DFT results

| compound | system | functional | remark | shift of the top interface's electron barrier from the stoichiometric interface's [eV] |
|---|---|---|---|---|
| a shorted capacitor of polar (Pca21) Hf0.5Zr0.5O2 (001) between W(110) electrodes | 8 cation planes thick, ordered alloy, bcc W strained to fit the film, abrupt single-domain model, polarization counted from cubic fluorite, with Mo in place of all the outermost cations and 1 O added for each outermost cation at its top interface, polarized away from the top interface | LDA on r2SCAN+rVV10 geometries | not checked against measurements; sensitive to spin | 0.61 |
| metal-ferroelectric-metal stack of (111)-oriented Pca2_1 Hf0.5Zr0.5O2 and Rh(111) electrodes at zero bias | 6 cation planes thick, ordered alloy, fcc Rh strained to fit the film, abrupt single-domain model, polarization counted from cubic fluorite, with 1/2 O removed and 1/2 N added for each outermost cation at its top interface, polarized away from the top interface | RPBE on r2SCAN+rVV10 geometries | not checked against measurements | -0.19 |